First-principles data

monoclinic Pt2Sn2S4Te3Se (Cm, monoclinic) by SCAN+rVV10 (remark: doubtful: it includes the strain energy of another functional's geometry) → enthalpy of formation -0.44 eV/atom
orthorhombic GaIn3As3Sb (Pmm2, orthorhombic) by MACE-MPA-0 (machine-learned potential) → enthalpy of formation -0.21 eV/atom